the Bethe-Salpeter equation (on r2SCAN's bands) predicts that trigonal Cs3Bi2Br9 (gap: HSE06) has an E_b^BSE (lowest singlet exciton) of 0.337 eV, a splitting between the lowest singlet and the lowest bright exciton of 0.000 meV, a total oscillator strength of the lowest bright exciton of 0.39 per nm³, a polarization-maximized oscillator strength of the lowest bright excitonic transition of 1.2 per nm³ and an exciton singlet–triplet splitting of 437.1 meV. the Bethe-Salpeter equation (on r2SCAN's bands) predicts that Cs2PdCl4 [P4/mmm] has an E_b^BSE (lowest singlet exciton) of 2.946 eV, a splitting between the lowest singlet and the lowest bright exciton of 2006 meV, a total oscillator strength of the lowest bright exciton of 0.32 per nm³, a polarization-maximized oscillator strength of the lowest bright excitonic transition of 0.5 per nm³ and an exciton singlet–triplet splitting of 576.2 meV. the Bethe-Salpeter equation (on r2SCAN's bands) gives MgGe(BO3)2 [P-31c] (gap: HSE06) an E_b^BSE (lowest singlet exciton) of 0.595 eV, a splitting between the lowest singlet and the lowest bright exciton of 0.000 meV, a total oscillator strength of the lowest bright exciton of 0.81 per nm³, a polarization-maximized oscillator strength of the lowest bright excitonic transition of 1.2 per nm³ and an exciton singlet–triplet splitting of 207.6 meV. the Bethe-Salpeter equation (on r2SCAN's bands) predicts that Cs2TiI6 [Fm-3m] (gap: HSE06) has an E_b^BSE (lowest singlet exciton) of 0.726 eV, a splitting between the lowest singlet and the lowest bright exciton of 345 meV, a total oscillator strength of the lowest bright exciton of 1.00 per nm³, a polarization-maximized oscillator strength of the lowest bright excitonic transition of 1.0 per nm³ and an exciton singlet–triplet splitting of 104.6 meV. the Bethe-Salpeter equation (on r2SCAN's bands) gives MgHfF6 [Fm-3m] an E_b^BSE (lowest singlet exciton) of 3.632 eV, a splitting between the lowest singlet and the lowest bright exciton of 743 meV and an exciton singlet–triplet splitting of 328.9 meV. the Bethe-Salpeter equation (on r2SCAN's bands) predicts that CsLi2TaS4 [Ama2] (gap: HSE06) has an E_b^BSE (lowest singlet exciton) of 1.469 eV, a splitting between the lowest singlet and the lowest bright exciton of 213 meV, a total oscillator strength of the lowest bright exciton of 0.13 per nm³, a polarization-maximized oscillator strength of the lowest bright excitonic transition of 0.4 per nm³ and an exciton singlet–triplet splitting of 179.0 meV. the Bethe-Salpeter equation (on r2SCAN's bands) gives Li5GaO4 [Pmmn] (gap: HSE06) an E_b^BSE (lowest singlet exciton) of 0.812 eV, a splitting between the lowest singlet and the lowest bright exciton of 0.000 meV, a total oscillator strength of the lowest bright exciton of 2.08 per nm³ and an exciton singlet–triplet splitting of 301.7 meV.